Calculated properties

| Compound | Space group | Case | Functional | Remark | Result |
|---|---|---|---|---|---|
| altaite (lead telluride) | - | neutral Li$_{i}$ defect, supercell of 32 atoms, under lead-rich conditions | DFT-LDA | doubtful: it includes the strain energy of another functional's geometry | defect formation energy -0.50 eV |
| α-quartz germanium dioxide(0001) | - | slab thickness = 7.7 Å | DFT-LDA | - | EA 6.01 eV |
| monoclinic ordered PbSn$_2$S$_{1.5}$Se$_{1.5}$ | Pm, #6 | neutral S$_{Sn}$ defect (site 4 of 4), 24-atom simulation cell, with respect to the elemental phases | RPBE | doubtful: it includes the strain energy of another functional's geometry | defect formation energy 2.51 eV |
| monoclinic ordered Mg$_{0.5}$Zn$_{0.5}$O | C2/m, #12 | - | DFT-LDA | - | cell parameter a 9.972 Å; length of lattice vector b 7.745 Å; c lattice constant 6.434 Å |